DFT results

According to HSE06, the H(i)–C(O) complex in monoclinic HfO2 (most stable configuration of each charge state) (remark: not checked against measurements) has a thermodynamic transition level ε(+3/+1) relative to the valence band maximum at a hydrostatic volumetric strain of -1.5% of 2.541 eV, a thermodynamic transition level ε(+3/+1) relative to the valence band maximum at a hydrostatic volumetric strain of +1.5% of 2.615 eV, a (+3/+1) charge transition level above the VBM at -2% biaxial strain in the (001) plane of 2.689 eV, a (+3/+1) charge transition level above the VBM at +2% biaxial strain in the (001) plane of 2.545 eV, a thermodynamic transition level ε(+3/+1) relative to the valence band maximum, uniaxial stress along [100] giving -1% strain of 2.598 eV and a thermodynamic transition level ε(+3/+1) relative to the valence band maximum, uniaxial stress along [100] giving +1% strain of 2.535 eV.
According to HSE06, the H(i)–N(P) complex in 3C-GaP (most stable configuration of each charge state) (remark: not checked against measurements) has a thermodynamic transition level ε(+1/0) relative to the valence band maximum at a hydrostatic volumetric strain of -1.5% of 1.328 eV, a thermodynamic transition level ε(+1/0) relative to the valence band maximum at a hydrostatic volumetric strain of +1.5% of 1.357 eV, a defect level (+1/0) above E_v with -2% biaxial strain in the (001) plane, in the energetically preferred orientation of 1.241 eV, a defect level (+1/0) above E_v with +2% biaxial strain in the (001) plane, in the energetically preferred orientation of 1.231 eV, a Fermi level above E_V at which the stable charge state changes between +1 and 0, for the lowest-energy defect orientation at -1% strain under uniaxial stress along [110] of 1.266 eV and a Fermi level above E_V at which the stable charge state changes between +1 and 0, for the lowest-energy defect orientation at +1% strain under uniaxial stress along [110] of 1.305 eV.
According to HSE06, the B(Si)–B(C) complex in 4H-SiC in P6_3mc, No. 186 (most stable configuration of each charge state) (remark: not checked against measurements) has a thermodynamic transition level ε(0/-1) relative to the valence band maximum at a hydrostatic volumetric strain of -1.5% of 1.431 eV, a thermodynamic transition level ε(0/-1) relative to the valence band maximum at a hydrostatic volumetric strain of +1.5% of 1.483 eV, a (0/-1) charge transition level above the VBM at -2% biaxial strain in the (001) plane of 1.336 eV, a (0/-1) charge transition level above the VBM at +2% biaxial strain in the (001) plane of 1.445 eV, a Fermi level above E_V at which the stable charge state changes between 0 and -1, for the lowest-energy defect orientation at -1% strain under uniaxial stress along [100] of 1.379 eV and a Fermi level above E_V at which the stable charge state changes between 0 and -1, for the lowest-energy defect orientation at +1% strain under uniaxial stress along [100] of 1.428 eV.
According to HSE06, a vacancy of In next to a vacancy of P in zinc-blende InP in F-43m (in its lowest form at each charge) has a thermodynamic transition level ε(+1/0) relative to the valence band maximum at a hydrostatic volumetric strain of -1.5% of 0.242 eV, a thermodynamic transition level ε(+1/0) relative to the valence band maximum at a hydrostatic volumetric strain of +1.5% of 0.336 eV, a defect level (+1/0) above E_v with -2% biaxial strain in the (001) plane, in the energetically preferred orientation of 0.204 eV, a defect level (+1/0) above E_v with +2% biaxial strain in the (001) plane, in the energetically preferred orientation of 0.260 eV, a Fermi level above E_V at which the stable charge state changes between +1 and 0, for the lowest-energy defect orientation at -1% strain under uniaxial stress along [110] of 0.229 eV and a Fermi level above E_V at which the stable charge state changes between +1 and 0, for the lowest-energy defect orientation at +1% strain under uniaxial stress along [110] of 0.286 eV.
At the HSE06 level, Ca on Al's site in wurtzite AlN in P63mc (in its lowest form at each charge) (remark: not checked against measurements) shows a thermodynamic transition level ε(+1/0) relative to the valence band maximum at a hydrostatic volumetric strain of -1.5% of 0.471 eV, a thermodynamic transition level ε(+1/0) relative to the valence band maximum at a hydrostatic volumetric strain of +1.5% of 0.480 eV, a (+1/0) charge transition level above the VBM at -2% biaxial strain in the (001) plane of 0.668 eV, a (+1/0) charge transition level above the VBM at +2% biaxial strain in the (001) plane of 0.289 eV, a Fermi level above E_V at which the stable charge state changes between +1 and 0, for the lowest-energy defect orientation at -1% strain under uniaxial stress along [100] of 0.515 eV and a Fermi level above E_V at which the stable charge state changes between +1 and 0, for the lowest-energy defect orientation at +1% strain under uniaxial stress along [100] of 0.440 eV.
According to HSE06, the H(i)–F(O) complex in theta-Al2O3 (most stable configuration of each charge state) (remark: the pair may not be bound; not checked against measurements) has a thermodynamic transition level ε(+2/0) relative to the valence band maximum at a hydrostatic volumetric strain of -1.5% of 3.662 eV, a thermodynamic transition level ε(+2/0) relative to the valence band maximum at a hydrostatic volumetric strain of +1.5% of 3.640 eV, a (+2/0) charge transition level above the VBM at -2% biaxial strain in the (001) plane of 3.609 eV, a (+2/0) charge transition level above the VBM at +2% biaxial strain in the (001) plane of 3.697 eV, a thermodynamic transition level ε(+2/0) relative to the valence band maximum, uniaxial stress along [100] giving -1% strain of 3.663 eV and a thermodynamic transition level ε(+2/0) relative to the valence band maximum, uniaxial stress along [100] giving +1% strain of 3.640 eV.
At the HSE06 level, a vacancy of O next to a vacancy of O in HfZrO4 in Pc (an ordered alloy, in its lowest form at each charge) (remark: the supercell may bias an open shell's anisotropy; its two charges lie on unlike sites or axes; not checked against measurements) shows a thermodynamic transition level ε(+2/+1) relative to the valence band maximum at a hydrostatic volumetric strain of -1.5% of 3.824 eV, a thermodynamic transition level ε(+2/+1) relative to the valence band maximum at a hydrostatic volumetric strain of +1.5% of 3.871 eV, a (+2/+1) charge transition level above the VBM at -2% biaxial strain in the (001) plane of 3.870 eV, a thermodynamic transition level ε(+2/+1) relative to the valence band maximum, uniaxial stress along [100] giving -1% strain of 3.850 eV and a thermodynamic transition level ε(+2/+1) relative to the valence band maximum, uniaxial stress along [100] giving +1% strain of 3.840 eV.
At the HSE06 level, the point defect Ir(i) in β-Si3N4 in P6_3/m, No. 176 (most stable configuration of each charge state) (remark: the supercell may bias an open shell's anisotropy; not checked against measurements) shows a thermodynamic transition level ε(+1/0) relative to the valence band maximum at a hydrostatic volumetric strain of -1.5% of 3.156 eV, a thermodynamic transition level ε(+1/0) relative to the valence band maximum at a hydrostatic volumetric strain of +1.5% of 3.099 eV, a (+1/0) charge transition level above the VBM at -2% biaxial strain in the (001) plane of 3.106 eV, a (+1/0) charge transition level above the VBM at +2% biaxial strain in the (001) plane of 3.099 eV, a Fermi level above E_V at which the stable charge state changes between +1 and 0, for the lowest-energy defect orientation at -1% strain under uniaxial stress along [100] of 3.110 eV and a Fermi level above E_V at which the stable charge state changes between +1 and 0, for the lowest-energy defect orientation at +1% strain under uniaxial stress along [100] of 3.118 eV.